Simulation summary

When the Si_As defect in Cu3As2O8 [P-1] (1 in 4) is calculated with HSE06 (remark: not the ground state), the calculated energy gap between occupied and unoccupied states is 1.724 eV, the net spin magnetisation per cell is 5 μB and the maximum local spin moment is 0.785 μB.
We ran SCAN+rVV10 on MgZn5O6 [Pm] and found that its calculated maximum bandgap in the neighbourhood of the Fermi energy is 1.379 eV and its calculated energy gap between occupied and unoccupied states is 1.379 eV.
When a CoMnS3(010) slab [P2_1/m] (9.8 Å film) is calculated with PBEsol (remark: doubtful), the average DOS within approximately ±0.2 eV of the Fermi level is 0.597 states/eV per atom, the spin polarization P close to the Fermi level is -7.93 % and the maximum local spin moment is 2.065 μB.
We ran EAM (force field) on the (110) surface of TaW4Mo5 [P4/mmm] (8.9 Å film) and found that its surface energy γ is 2.33 J/m^2.
We ran MS-PBEl on Ga substituting for Zn in a sheet of ZnIn2Se4 (1 in 4) (remark: doubtful) and found that its WF is 5.18 eV.
When a (10-10) film of TiTaAl (about 8 Å thick) is calculated with r2SCAN, the average DOS within approximately ±0.2 eV of the Fermi level is 0.819 states/eV per atom.
When Ga8Al2N4As3P3 [Pm] is calculated with SevenNet-l3i5 (machine-learned potential), the atomic volume is 17.7 Å^3/atom.
We ran r2SCAN on 1T-NbSe2 [P-3m1] and found that its average DOS within approximately ±0.4 eV of the Fermi level is 0.529 states/eV per atom.
When Co2AgSn4 [C2/m] is calculated with r2SCAN, the c lattice constant is 9.390 Å, the ρ_calc is 8.491 g cm⁻³, the avg. NN distance r_NN is 2.618 Å and the mean Ag–neighbor distance (8 nearest neighbors) is 2.866 Å.
When AuGaS2 [Ibam] is calculated with rev-vdW-DF2, the E_f is -0.53 eV atom⁻¹.
When B substituting for N (site 3 of 3) in Hf3Zr2TiN6 [P-3m1] (1 in 24) is calculated with r2SCAN+D3(BJ)+SOC, the average DOS within approximately ±0.4 eV of the Fermi level is 0.314 states/eV per atom.
We ran r2SCANh on the In_Ti defect (site 1 of 2) in La2Ti2SiO9 [C2/m] (1 in 4) and found that its calculated energy gap between occupied and unoccupied states is 0.467 eV and its maximum local spin moment is 0.295 μB.
We ran HSE06 on RbScCr2O8 [C2/m] and found that its calculated maximum bandgap in the neighbourhood of the Fermi energy is 3.788 eV and its calculated energy gap between occupied and unoccupied states is 3.788 eV.
We ran PBEsol on Ti2CoIn [C2/m] (remark: without LO-TO splitting) and found that its maximum zone-center phonon frequency (no LO-TO splitting) is 300 cm⁻¹.
We ran PBEsol on the neutral Zr_Ga defect in Zr4IrGa [P4/mcc] (24-atom cell) and found that its average DOS within approximately ±0.4 eV of the Fermi level is 1.141 states/eV per atom.
When Nb substituting for Ta (next to 5 As, 3 P and 3 Ta) in Ta3MoAs4P4 [Cm] (1 in 9) is calculated with r2SCAN+SOC (remark: doubtful: it includes the strain energy of another functional's geometry), the ΔE_sub is -0.17 eV.